{"compound": "NaSSeTl", "space_group": "No. 24", "method": "BLYP", "remark": "doubtful: it relaxed to a cell whose proportions differ from the given one's by over 8%", "hole mass (harmonic mean over directions) [m_e]": 0.541}
{"compound": "Cl4InNa", "space_group": "No. 82", "method": "r²SCAN", "remark": "doubtful", "hole mass (harmonic mean over directions) [m_e]": 2.579}
{"compound": "Pb3S2Te3Zn2", "space_group": "No. 8", "method": "TASK", "hole mass (harmonic mean over directions) [m_e]": 0.618}
{"compound": "CdGa4P4Se", "space_group": "R3m", "method": "GGA-PBEsol", "hole mass (harmonic mean over directions) [m_e]": 0.220}
{"compound": "BMgN3Sr2", "space_group": "No. 123", "method": "r²SCAN", "hole mass (harmonic mean over directions) [m_e]": 0.891}
{"compound": "ClHNa2O", "space_group": "No. 99", "method": "rVV10", "remark": "doubtful", "hole mass (harmonic mean over directions) [m_e]": 1.776}
{"compound": "AsO4Sc", "space_group": "No. 65", "method": "GGA-PBEsol", "hole mass (harmonic mean over directions) [m_e]": 1.765, "shear modulus (Hill average) [GPa]": 106.5, "Young's modulus (Hill average) [GPa]": 270.6, "Poisson's ratio (Hill average)": 0.271, "longitudinal speed of sound in a polycrystal [km/s]": 8.382}
{"compound": "BaCl2I2Sr", "space_group": "No. 160", "method": "HSE", "hole mass (harmonic mean over directions) [m_e]": 1.092, "highest zone-centre vibration of the computed cell [cm⁻¹]": 148.8}